Calculated properties

calcium diffusion in bulk face-centered cubic rhodium / RPBE (remark: the same calculation in r2SCAN missed its lab check) / energy barrier for migration of the pair formed by Ca on a Rh site and a Rh vacancy: 1.67 eV
ferroelectric orthorhombic hafnium(IV) oxide, Ti_Hf–Y_Hf center, charge 0, spin 1/2, about C1 symmetry, nucleus: Hf with 7 O at 2.04 to 2.22 Å, 3.19 Å from the atom with the most spin / r²SCAN on HSE06 geometries (remark: hardly checked against measurements for such a metal; a lower, rearranged state exists; the electron may be partly the host's own; the isotropic part lacks core polarization) / Hf-177 isotropic HFCC: -5.55 MHz / dipolar ¹⁷⁷Hf hyperfine coupling constant T (A∥ = a_iso + 2T): -0.20 MHz
thermal ALD of TiSi2 on Si/Ti-terminated C54-TiSi2(131) (axes a < b < c) from Ti(CH3)2Cp2, then SiH3CH3, doses: 10 Pa for 2 s then 100 Pa for 10 s, with 5 s purges / a mean-field microkinetic model on optB88-vdW//rev-vdW-DF2 (worse than guessing on published processes) (remark: this model missed its lab check; the model has no sink for the precursor's carbon, so any that stays limits growth; saturation is unsure, as dense layers rebuild the surface; no growth of TiSi2, with solid SiC favoured; that may be false, as this functional puts deposition too far uphill) / net per-cycle Si growth at 100 °C: 0.00 atoms/nm² / net per-cycle Ti growth at 100 °C: 0.00 atoms/nm² / net per-cycle Si growth at 300 °C: 0.00 atoms/nm² / net per-cycle Ti growth at 300 °C: 0.00 atoms/nm²
germanium-I, Ag_Ge center, in its lowest form at each charge / r²SCAN (remark: the spin is unsure) / minimum principal component of the elastic dipole tensor, charge state +1, Fermi level at the valence band maximum (positive for expansion): -1.3 eV / middle eigenvalue of the elastic dipole tensor, charge state +1, EF at the valence band maximum (positive for lattice expansion): -1.3 eV / largest eigenvalue of the defect force-dipole tensor at charge +1, with the Fermi level at the valence band edge (positive when the defect expands the lattice): 10.1 eV
(Sr, Mo) co-doped monoclinic HfO2 (P21/c) with 6.25% Sr and 6.25% Mo on the cation sites, stress-free, one quasi-random Hf28Sr2Mo2O64 cell / LDA (remark: not checked against measurements) / pseudocubic lattice parameter, shortest axis: 5.073 Å / intermediate pseudocubic lattice parameter: 5.170 Å / maximum pseudocubic lattice parameter: 5.218 Å
fluorine-terminated rutile SnO2(110) at 9.3 F nm⁻², ligand transfer F* + TiCl4 → Cl* + TiFCl3, which hands Cl to a top Sn atom (originally bonded to 5 O and 1 F), 1.29 nm² cell / transition-state theory on r²SCAN+rVV10 (remark: this method missed its lab check on barriers; a higher saddle may lie on the way; sensitive to the slab's thickness) / log10 of the rate in s⁻¹ at which a free site reacts over the barrier with the gas at 1 Torr, 150 °C: 1.2 / log10 of the rate in s⁻¹ at which a free site reacts over the barrier with the gas at 1 Torr, 250 °C: 1.1 / log10 of the rate in s⁻¹ at which a free site reacts over the barrier with the gas at 1 Torr, 350 °C: 1.0 / log10 k_ads→TS (s⁻¹) at 150 °C, adsorbed state as reactant: 7.6 / log10 k_ads→TS (s⁻¹) at 250 °C, adsorbed state as reactant: 8.4 / log10 k_ads→TS (s⁻¹) at 350 °C, adsorbed state as reactant: 9.0
atomic O adsorbed on Ru/Si-terminated CsCl-type RuSi(110) precovered with 12.3 Si per nm², 0.97 nm² cell / RPBE//rev-vdW-DF2 (remark: the same calculation in rev-vdW-DF2 missed its lab check on clean surfaces) / reaction energy of formation from gaseous H2O and gaseous H2: -1.44 eV / adsorption energy difference from the bare surface (positive if weaker): -1.70 eV
reaction Sc(Me-amd)2* → Sc(Me-amd)* + Me-amd* on Sc/Si-terminated ScSi(010) (axes c < a < b), Me-amd: N,N'-dimethylacetamidinate / optB88-vdW//rev-vdW-DF2 (remark: this method puts whole depositions too far uphill) / reaction energy for separately adsorbed reactants and products: 1.29 eV
excess nitrogen atom in a-Ta50C25N25, in one cell, at the most stable site, with nearby atoms Ta 2.10, Ta 2.14, Ta 2.15, Ta 2.19, Ta 2.25 Å away / r²SCAN (remark: a learned potential made the glass) / partial charge on nitrogen from Bader analysis: -1.62 e / approximate V̄_N per atom: 4.3 Å3 / largest displacement of any host atom (here C): 0.69 Å
the aqueous oxidation of the Si-H bond of SiH2(SiH3)-H (a cluster model of silicon) by peracetic acid, 3 further explicit waters, etchant at 1 mol/L, one-step oxidation / ωB97M-V/C-PCM//B3LYP-D4 (remark: this method missed its lab check) / effective activation Gibbs energy at 25 °C (maximum rise above the lowest preceding minimum, reactants included): 152.7 kJ/mol / log₁₀(k_TST/s⁻¹) per bond (25 °C, [etchant] = 1 M): -14.0
In2O3 in the amorphous phase, In atom (bonded to 6 O; 3.04 Å from the defect) at an O vacancy holding one H (charge +1; as H on metal; the missing O was bonded to 4 In; nearest metals In at 2.3 Å, In at 2.4 Å, In at 2.5 Å, In at 2.5 Å and In at 3.0 Å) / LAK on r²SCAN geometries (remark: such values missed their lab check, which had only other elements; a learned potential made the glass; the sign means little, as η is near 1) / ¹¹⁵In C_Q: 172 MHz
alpha-gallium mononitride, O_N–V_N center, charge +1, spin 1/2, about Cs symmetry / HSE / net unpaired spin on all gallium atoms combined: 0.64 electrons / net unpaired spin on all nitrogen atoms combined: 0.28 electrons / net unpaired spin on all oxygen atoms combined: 0.07 electrons